Simulation summary

[PBEsol] In₃Ir₂Mg₃Rh (101̄0) surface in P6̄2m, no. 189, slab thickness = 13.2 Å: work function φ = 4.2 eV
[HSE06] C₃Nb₂Ti₂ (001) surface in C2/m, no. 12, slab thickness = 5.3 Å: work function φ = 3.5 eV
[optB88-vdW] In₄LaRu, (001)-oriented film, thickness ≈ 15 Å, indices referred to the ordered cell, Sn substituted for the outermost In: work function φ = 3.5 eV
[HSE06] Sc5As4Se in Immm, (010) surface, 10.8 Å film: work function φ = 3.6 eV
[r²SCAN+SOC] Ti5AuIn4 in P4/mmm, (101) surface, 11.7 Å film: work function φ = 3.7 eV
[PBEsol] BiNiTe (112̄0) surface in P3m1, no. 156, slab thickness = 4.0 Å: work function φ = 4.6 eV
[vdW-DF-cx+SOC] C₂NiPu (010) surface in Amm2, no. 38, slab thickness = 4.5 Å: work function φ = 3.8 eV
[r²SCAN+rVV10] RuB2 in Pmmn, (100) surface, 8.6 Å film: work function φ = 5.1 eV
[r2SCAN] CaHf₂N₄Sc (110) surface in Imma, no. 74, slab thickness = 6.9 Å: work function φ = 2.0 eV
[BLYP] Al₄Ir₂NiPt (110) surface in P4mm, no. 99, slab thickness = 10.4 Å: work function φ = 4.3 eV
[PBEsol] GaLa₂Te (001) surface in Cmcm, no. 63, slab thickness = 13.1 Å: work function φ = 2.8 eV
[AM05] LaCuIn in P-62m, (10-10) surface, 6.4 Å film: work function φ = 2.1 eV
[r2SCAN] HfMoZnZr (110) surface in F4̄3m, no. 216, slab thickness = 7.0 Å: work function φ = 4.3 eV
[r²SCAN+rVV10] AuNiSn₂ (010) surface in Pmmn, no. 59, slab thickness = 9.0 Å: work function φ = 4.6 eV
[r2SCAN] NiPt₃Ta (001) surface in C2/c, no. 15, slab thickness = 8.9 Å: work function φ = 5.2 eV
[LDA] Ta4PtNi, (101) film, about 8 Å thick, with Pd for the outermost Ni: work function φ = 4.4 eV
[r2SCAN] Ir₄Rh₃ (101) surface in I4/mmm, no. 139, slab thickness = 8.0 Å: work function φ = 4.8 eV
[HSEsol] Co₃Mn (100) surface in I4/mmm, no. 139, slab thickness = 8.6 Å (remark: doubtful): work function φ = 4.0 eV
[HSE06] Hf₂O (010) surface in Pnnm, no. 58, slab thickness = 8.5 Å: work function φ = 4.0 eV
[MS-PBEl] Ag₃GeSi₂Y₃ (101̄0) surface in P6̄2m, no. 189, slab thickness = 6.0 Å: work function φ = 2.9 eV
[optB88-vdW] BaCu2Si in P63/mmc, (10-10) surface, 10.7 Å film: work function φ = 3.1 eV
[v2-sregTM] Mg2Pt3Al in Cmmm, (010) surface, 6.2 Å film: work function φ = 4.5 eV
[LDA] IrSeSn (001) surface in P2₁/c, no. 14, slab thickness = 8.9 Å: work function φ = 5.0 eV
[PBEsol] AlGe₂La, (001)-oriented film, thickness ≈ 7 Å, indices referred to the ordered cell, Cu substituted for the outermost Al (remark: doubtful): work function φ = 4.0 eV
[PBEsol] GeOZr₃ (100) surface in Cmcm, no. 63, slab thickness = 7.0 Å: work function φ = 3.2 eV
[HSE06] AsGeY₂ (001) surface in Cmcm, no. 63, slab thickness = 7.9 Å (remark: doubtful: this k-mesh is coarse for a metal): work function φ = 3.2 eV
[r²SCAN+SOC] Ag₂BaGaGe (100) surface in P4/nmm, no. 129, slab thickness = 4.5 Å: work function φ = 3.0 eV
[PBEsol] Co₂Fe (110) surface in C2/m, no. 12, slab thickness = 6.8 Å: work function φ = 4.7 eV
[r2SCAN] MgRhScZn (110) surface in F4̄3m, no. 216, slab thickness = 11.3 Å: work function φ = 3.9 eV
[BEEF-vdW] Ga₃Pt₂Sc₃, (101̄0)-oriented film, thickness ≈ 12 Å, indices referred to the ordered cell, Ir substituted for the outermost Pt: work function φ = 3.7 eV
[SCAN+rVV10] CaIrY, (110)-oriented film, approximately 7 Å thick, with La on the outermost Ca sites: work function φ = 3.2 eV
[HSE06] Au₃Mn (0001) surface in P6₃/mmc, no. 194, slab thickness = 11.7 Å (remark: not the ground state): work function φ = 4.8 eV